A Ga atom (bonded to 5 O at 1.87 to 2.11 Å) in indium gallium oxide (amorphous, 1 In per 5 Ga) (pristine structure from quench run 5) was studied in LAK on r2SCAN geometries (remark: such values missed their lab check; a learned potential made the glass; the sign means little, as η is near 1), where its NQCC C_Q for Ga-71 equals 14.1 MHz.

Within HSE06, a Si atom (bonded to 1 H at 1.43 Å and 3 O at 1.60 to 1.64 Å; bonded to the added H; 3.0 Å into the amorphous SiO2 from the interface) at interstitial H (charge -1; 2.5 Å into the amorphous SiO2 from the interface) in a stack of amorphous Hf₀.₅Zr₀.₅O₂ on an amorphous SiO₂ substrate (remark: one small model of the interface) is found to have an IAO partial charge on Si in the ground state of 1.55 e.

the gas-phase reaction RhClF₂ + HF → RhF₃ + HCl was studied in r2SCAN-D4//ωB97X-D3(BJ) (remark: the same calculation in ωB97M-V missed its lab check on transition metals' reaction enthalpies), where its molar reaction enthalpy ΔrH at T = 298 K equals 80.0 kJ/mol.

Within RPBE on rescaled rev-vdW-DF2 geometries, inward transport of sulfur atoms at the (100)-oriented tungsten surface (areal density 1.2 S nm⁻², inward hop from the lowest-energy on-surface site to the lowest-energy site between 2.15 and 4.3 Å deep) (remark: not checked against measurements; the saddle leads to a state with a displaced host atom) is found to have an overall ΔE‡ (no ZPE correction) of 6.49 eV.

the product complex of the gas-phase ligand exchange Mo(CH2CHCH2)Cp(CO)2 + GeH4 → MoHCp(CO)2 + GeH3CH2CHCH2 (singlet) was studied in ωB97M-V//ωB97X-D3(BJ) (remark: not checked against measurements), where its H(298 K) − ΣH(free reactants, 298 K) equals 25.7 kJ/mol.

Lanthanum substituting for hafnium complexed with carbon substituting for oxygen (La_{Hf}–C_{O}) in monoclinic hafnia [P2₁/c, no. 14] (at the O site with 3 Hf neighbors (average distance 2.08 Å), spin moment 2 μB in the +1 charge state and 1 μB in the 0 charge state, with the 0 charge state in a metastable structure) was studied in HSE06 (remark: it has rearranged away from the named sites; one charge is never the lowest (negative U)), where its E(1+/0) - E_VBM equals 3.06 eV and its E_CBM - E(1+/0) equals 2.66 eV.

Al–Sb oxidation by H₂O₂(aq) in AlSb modeled as the AlCl₂(H₂O)-SbH₂ cluster (stepwise oxidation mechanism, 3 additional explicit waters, etchant concentration 1 mol/L) was studied in ωB97M-V/SMD//B3LYP-D4 (remark: this method missed its lab check; the change with temperature is unreliable; the metal has fewer neighbors than in many solids, so may react far more easily than its film; the metal may hold too few waters; ωB97M-V's barriers on metals are below measured ones), where its ΔG‡ at 80 °C (maximum rise in G from the reactants or any prior minimum) equals 55.1 kJ/mol and its log10 of the reaction rate per bond in 1/s from the Eyring equation at 80 °C with 1 M etchant equals 4.7.

Within ωB97X-D3(BJ), the reactant complex of the gas-phase abstraction TiCl4 + GeH3 → TiCl3 + GeH3Cl (doublet) is found to have an entropy change from the isolated reactants at 298 K and 1 bar of -97.0 J/(mol K), a Hirshfeld charge of the first reactant fragment of 0.01 e and a sum of atomic spin populations over the first reactant of 0.02.